HSEsol run on cubic K2NaSbCl6 [Fm-3m, cubic] finished: theoretical smallest direct gap = 4.033 eV
GGA-PBE run on orthorhombic LiHgPO4 [Pnma, orthorhombic] finished: theoretical smallest direct gap = 1.632 eV
AM05 run on ZrSiC2 [P63mc] finished: theoretical smallest direct gap = 0.838 eV
HSEsol run on cubic Sc2Ti2O7 [Fd-3m, cubic] finished: theoretical smallest direct gap = 3.869 eV